monoclinic ordered WSe₀.₂₅S₁.₇₅ in Cm was studied in HSE06+D3(BJ) (remark: doubtful: it includes the strain energy of another functional's geometry), where its energy of mixing from WSe2 and WS2 in the P63/mmc structure equals 2.774 meV/atom. Within rVV10, a neutral S vacancy (site 2 of 2) in Pt3TeS2Se3 in Cm (27-atom cell) is found to have a density of states within about 0.4 eV of the Fermi level of 0.331 states/eV per atom. V_K (q = 0) (site 2 of 2) in orthorhombic ordered K₂CuAs₀.₅Sb₀.₅ in Amm2 (32-atom cell) was studied in HSE06, where its computed widest gap near the Fermi level equals 1.594 eV and its computed gap between filled and empty levels equals 0.000 eV. Bi_Pt (next to 6 Te) in monoclinic Pt₂Te₃ in C2/m (1 in 12) was studied in HSE06, where its substitution energy equals 2.17 eV. The (110) surface of orthorhombic Sr₂Si in Pnma (4.3 Å film) was studied in PBEsol, where its electron affinity equals 2.25 eV. Within LDA, Co_Fe (site 3 of 5) in triclinic Fe₁₀O₁₁ in P1̄ (1 in 20) (remark: not the ground state) is found to have a density of states within about 0.4 eV of the Fermi level of 0.769 states/eV per atom, a spin polarisation near the Fermi level of -51.07 %, a net spin moment of the cell of 82.31 μB and a largest spin moment on one atom of 3.765 μB. Within HSE06, rhombohedral In₅NP₂Sb₂ in R3m is found to have a computed band gap of 0.00 eV. Within r2SCAN+D3(BJ)-ATM+SOC, the (10-10) surface of WRh5 in P-62m (4.1 Å film) (remark: doubtful: it includes the strain energy of another functional's geometry) is found to have a surface energy of 3.00 J/m².